Simulation summary

A surface Ir atom (bonded to 9 Ir, and to Cl of the adsorbate; 0.1 Å above the adsorbate-free surface's top heavy atom; one of 3 alike) beside intact adsorbed GeCl4 on clean Ir(111) surface (at a coverage of 0.98/nm²) was studied in r2SCAN+rVV10 (remark: partly dissociated, with a bond stretched by over 18%; at best metastable, as a reacted form is lower), where its Ir-Ir bond length (min) equals 2.71 Å, its d_max(Ir–Ir) equals 2.75 Å and its surface–adsorbate Ir–Cl bond length equals 2.39 Å.